Cs3Sr(AsO4)2 in C2/m; r²SCAN; N_v at 300 K 3.6e+20 cm^-3; energy separation to the next valence band of the same spin 0.00 eV; energy spacing ΔE between the α- and β-spin valence-band tops 0.12 eV
AmVSi2O7 in C2, #5; r2SCAN+U; N_v at 300 K 3.9e+20 cm^-3; energy separation to the next valence band of the same spin 0.29 eV; energy spacing ΔE between the α- and β-spin valence-band tops 2.34 eV
AgMnCrCl6 in P-31c, #163; r2SCAN+U; N_v at 300 K 7.1e+19 cm^-3; energy separation to the next valence band of the same spin 0.00 eV; energy spacing ΔE between the α- and β-spin valence-band tops 0.40 eV
Cs2KNp3S8 in R3m, #160; r2SCAN+rVV10; N_v at 300 K 7.5e+19 cm^-3; energy separation to the next valence band of the same spin 0.05 eV; energy spacing ΔE between the α- and β-spin valence-band tops 0.60 eV
NiCoV4O12 in P1, #1; r2SCAN+U; N_v at 300 K 3.1e+20 cm^-3; energy separation to the next valence band of the same spin 0.10 eV; energy spacing ΔE between the α- and β-spin valence-band tops 0.38 eV
RbTl2CrCl6 in P21/c, #14; r2SCAN+U+rVV10; N_v at 300 K 3.4e+20 cm^-3; energy separation to the next valence band of the same spin 0.00 eV; energy spacing ΔE between the α- and β-spin valence-band tops 0.15 eV
RbWO(P2O7) in P21/c; r2SCAN+U; N_v at 300 K 4.5e+20 cm^-3; energy separation to the next valence band of the same spin 0.00 eV; energy spacing ΔE between the α- and β-spin valence-band tops 1.91 eV
GaCr3S5 in P1, #1; r²SCAN; N_v at 300 K 3.4e+19 cm^-3; energy separation to the next valence band of the same spin 0.18 eV; energy spacing ΔE between the α- and β-spin valence-band tops 0.15 eV